Simulation summary

crystal; space group; theory; remark; excess enthalpy over a mechanical mixture of P63/mmc TiO₂ and P63/mmc GeO₂ [meV/atom]
TiGeO₄; P6₃mc, No. 186; PET-OMat-S (machine-learned potential); doubtful: the cell and its end members may not have kept one structure; -61.70